First-principles data

When the formation of TiCl(OH)3 and Ti(OH)4 from HCl and Ti(OH)3(OTi(OH)3) in an aqueous medium (undissociated species, c = 1 mol/L, pure H2O as implicit solvent only) is calculated with PBE0-D3(BJ)/SMD//B3LYP-D4 (remark: checked against only a few measurements), the Gibbs free energy change for the reaction at 25 °C is -24.5 kJ mol⁻¹.
We ran r2SCAN meta-GGA on Si on Mo's site in a stack of amorphous Al2O3 between Mo(110) electrodes (electrode plane in contact with the oxide, interface 1, first shell of 3 Al + 10 Mo, defect coverage 8.9×10¹³ cm⁻²) (remark: one site in one model; includes a wider rearrangement of the stack; only its sign was checked against measurements) and found that its shift of the metal/oxide barrier for electrons (positive toward higher effective work function) is -0.43 eV.